[r²SCAN] Lu,Nb-codoped polar orthorhombic HfO2 (Pca2₁) with 12.5% Lu and 12.5% Nb on the cation sites, stress-free, one SQS (Hf24Lu4Nb4O64), homogeneous switching, polar layers become spacers and spacers become polar (remark: not checked against measurements): energy of the reversed state relative to the start, with the dopants left in place = -4.0 meV per formula unit, spontaneous polarization (half the charge switched along c) = 51.5 μC/cm²
[r2SCAN+rVV10] polar Pca2₁ ZrO2 containing Sc on 6.25% of cation sites together with compensating O-site vacancies on 1.56% of O sites, (001) film with εxx = εyy = +3% in the film plane, one Zr30Sc2O63 SQS supercell, homogeneous reversal, former spacer layers carrying the polarization afterwards and former polar layers acting as spacers (remark: not checked against measurements): energy of the reversed state relative to the start, with the dopants left in place = 3.4 meV per formula unit, spontaneous polarization (half the charge switched along c) = 36.2 μC/cm²
[PBEsol] polar Pca2₁ ZrO2 containing Sr on 3.12% of cation sites together with compensating O-site vacancies on 1.56% of O sites, (001)-oriented film at +3% epitaxial strain, biaxial, one Zr31SrO63 special quasirandom structure, uniform switching through the t-phase (remark: not checked against measurements; the tetragonal structure is no minimum here, so the path may pass by others): energy of the reversed state relative to the start, with the dopants left in place = 13.8 meV per formula unit, spontaneous polarization (half the charge switched along c) = 36.4 μC/cm²
[r2SCAN+rVV10] polar orthorhombic (Pca21) ZrO2 with Ti on 6.25% of the cation sites, (001) film with εxx = εyy = +1% in the film plane, one Zr30Ti2O64 SQS supercell, homogeneous reversal, former spacer layers carrying the polarization afterwards and former polar layers acting as spacers (remark: not checked against measurements): energy of the reversed state relative to the start, with the dopants left in place = 0.0 meV per formula unit, spontaneous polarization (half the charge switched along c) = 46.7 μC/cm²
[r²SCAN] polar Pca2₁ Hf0.5Zr0.5O2 containing Al on 6.25% of cation sites together with compensating O-site vacancies on 1.56% of O sites, (001) film with εxx = εyy = 0% in the film plane, one Hf15Zr15Al2O63 SQS supercell, homogeneous reversal, former spacer layers carrying the polarization afterwards and former polar layers acting as spacers (remark: not checked against measurements): energy of the reversed state relative to the start, with the dopants left in place = 19.8 meV per formula unit, spontaneous polarization (half the charge switched along c) = 39.7 μC/cm²
[LDA] wurtzite-structure AlN with 16.7% of its cation sites occupied by Sb, zero external stress, single Al40Sb8N48 SQS cell, concerted ferroelectric switching via layered hexagonal geometry (remark: not checked against measurements): energy of the reversed state relative to the start, with the dopants left in place = -4.8 meV per formula unit
[PBEsol] O-deficient orthorhombic Pca2_1 Hf0.75Zr0.25O2 with uncompensated vacancies on 4.69% of the O sites, stress-free, one SQS (Hf24Zr8O61), homogeneous switching, polar layers become spacers and spacers become polar (remark: not checked against measurements; an electronic state is unsure): energy of the reversed state relative to the start, with the dopants left in place = 9.9 meV per formula unit
[PBEsol] polar Pca2₁ ZrO2 containing Ca on 3.12% of cation sites together with compensating O-site vacancies on 1.56% of O sites, (001)-oriented film at +2% epitaxial strain, biaxial, one Zr31CaO63 special quasirandom structure, uniform switching through the t-phase (remark: not checked against measurements; the tetragonal structure is no minimum here, so the path may pass by others): energy of the reversed state relative to the start, with the dopants left in place = 9.3 meV per formula unit, spontaneous polarization (half the charge switched along c) = 42.4 μC/cm²
[r²SCAN] Hf0.5Zr0.5O2:(Ga,F) in the polar Pca2₁ phase, 6.25% cation-site Ga and 3.12% anion-site F, stress-free, one SQS (Hf15Zr15Ga2O62F2), homogeneous switching, polar layers become spacers and spacers become polar (remark: not checked against measurements): energy of the reversed state relative to the start, with the dopants left in place = 34.2 meV per formula unit, spontaneous polarization (half the charge switched along c) = 44.2 μC/cm²
[LDA] Gd,Ta-codoped polar orthorhombic Hf0.5Zr0.5O2 (Pca2₁) with 3.12% Gd and 3.12% Ta on the cation sites, stress-free, one SQS (Hf15Zr15GdTaO64), homogeneous switching, polar layers become spacers and spacers become polar (remark: not checked against measurements): energy of the reversed state relative to the start, with the dopants left in place = -0.4 meV per formula unit, spontaneous polarization (half the charge switched along c) = 56.2 μC/cm²
[r²SCAN] polar orthorhombic (Pca21) ZrO2 with Ce on 6.25% of the cation sites, (111)-oriented film at -2% epitaxial strain, biaxial, one Zr30Ce2O64 special quasirandom structure, uniform switching through the t-phase (remark: not checked against measurements): energy of the reversed state relative to the start, with the dopants left in place = 7.7 meV per formula unit, spontaneous polarization (half the charge switched along c) = 52.8 μC/cm²
[PBEsol] polar orthorhombic (Pca21) Hf0.5Zr0.5O2 with Ce on 6.25% of the cation sites, stress-free, one SQS (Hf15Zr15Ce2O64), homogeneous switching, polar layers become spacers and spacers become polar (remark: not checked against measurements): energy of the reversed state relative to the start, with the dopants left in place = -0.3 meV per formula unit, spontaneous polarization (half the charge switched along c) = 51.7 μC/cm²